Crystal, Space group, System, Theory, Remark, Result, experimental value
Zn2Cd4Te3S3, "C2, no. 5", -, DFT-PBEsol, -, longitudinal wave velocity of the polycrystalline aggregate 3.777 km s⁻¹; transverse wave speed c_T in a polycrystalline solid 1.840 km s⁻¹; Debye temperature Θ_D from the average sound velocity 205.1 K, -
LaCeB4C4, P4/m, -, SevenNet-0 (machine-learned potential), -, shear modulus (VRH average) 73.23 GPa; Young's modulus (Voigt–Reuss–Hill average) 188.1 GPa; highest Γ-point phonon frequency of the simulation cell 1291 1/cm; mixing enthalpy with respect to P4/mbm CeB2C2 and P4/mbm LaB2C2 4.028 meV per atom; Voigt-Reuss-Hill Poisson ratio ν_VRH 0.284; longitudinal wave velocity of the polycrystalline aggregate 6.662 km s⁻¹, -
MnP-type NiSi, Pnma, "(001) surface, 8.2 Å film", DFT (LDA), -, DOS within ~0.2 eV of E_F 0.426 states/eV per atom, -
Fe4O3F5, "Amm2, no. 38", "neutral missing O atom (V_{O}) (site 2 of 3), relative to the pure elements, supercell of 24 atoms", LAK, doubtful: it includes the strain energy of another functional's geometry, energy of formation 4.70 eV, -
δ-TiN(0 0 1), -, film thickness 6.3 Å, DFT-PBEsol, -, work function φ 2.92 eV, TiN (Fm-3m): work function = 4.7 eV
Nb6BiSb (niobium bismuth antimonide), "Pm-3, no. 200", -, DFT-r2SCAN, -, DOS within ~0.4 eV of E_F 0.603 states/eV per atom; shear modulus (VRH average) 78.06 GPa; Young's modulus (Voigt–Reuss–Hill average) 203.7 GPa; mixing enthalpy with respect to Pm-3n Nb3Sb and Pm-3n Nb3Bi 2.209 meV per atom; Voigt-Reuss-Hill Poisson ratio ν_VRH 0.305; longitudinal wave velocity of the polycrystalline aggregate 5.323 km s⁻¹, -
GeSb2Te4, "R3m, no. 160", "sheet, thickness of 2 layers", vdW-DF2, doubtful, electron affinity χ 4.20 eV, -
ordered Si0.5Ge0.5, "P2_1, no. 4", "neutral missing Ge atom (V_{Ge}) (site 1 of 8), supercell size: 32 atoms", DFT-r2SCAN, -, calculated electronic gap between occupied and empty levels 0.000 eV, -
ordered Ta0.5Nb0.5C(11-20), "R-3m, no. 166", film thickness 7.9 Å, DFT-PBEsol, -, DOS within ~0.2 eV of E_F 0.478 states/eV per atom, -
MnBi2Se2Te2, R-3m, "sheet, 1 layer", DFT (LDA), -, largest local spin magnetic moment μ_spin 4.656 Bohr magnetons, -
Ge3N4, P31c, "neutral O interstitial, 28-atom cell", HSE06@PBE, -, calculated widest band gap in the vicinity of the Fermi level 3.731 eV; calculated electronic gap between occupied and empty levels 3.731 eV, -
La2NiS4, I4/mmm, "(100) surface, 9.4 Å film", PW91, -, total magnetic moment per atom 0.16 μB per atom, -
Bi3YO4Cl4, -, sheet, DFT-PBE, doubtful: it includes the strain energy of another functional's geometry, E_form -1.68 eV per atom, -
spinel CdAl2O4, Fd-3m, "neutral Al-on-Cd antisite, 28-atom cell, from the pure elements", DFT-PBE, doubtful, energy of formation -2.20 eV, -
intermetallic KCd13, "Fm-3c, no. 226", "substitutional In impurity at the Cd site (In_{Cd}) (12-fold site), 1 out of 26", RPBE, doubtful: it includes the strain energy of another functional's geometry, substitutional energy 0.40 eV, -
ordered Sn0.125Si0.375Ge0.5, "Amm2, no. 38", "substitutional Al impurity at the Sn site (Al_{Sn}), -2% biaxial strain in the (001) plane, 1/4 doping", DFT-PBE, -, a 3.979 angstrom; b lattice parameter 7.976 angstrom; c-axis lattice parameter 11.65 angstrom; mean distance between the dopant and its 4 nearest neighbours 2.449 angstrom; change in cell volume per atom -0.517 %, -